Computed values

DFT (PBEsol) gives lead titanate in R3m a theoretical band-gap energy of 2.16 eV.
PET-OMat-S (machine-learned potential) predicts that CsSiS3 in P-1 ([100] axis strained uniaxially by +0.75%) has a volume of 29.4 Å^3/atom.
HSEsol gives ordered Mg0.5Cd0.5S0.5Te0.5 in P3m1 ([0001] axis strained uniaxially by -0.5%) a volume of 28.2 Å^3/atom.
HISS predicts that ordered Mg0.25Hg0.25Zn0.5Se in P-4m2 has a wavenumber of the lowest-lying optical phonon at the Brillouin zone centre (negative if imaginary) of 34.71 cm^-1.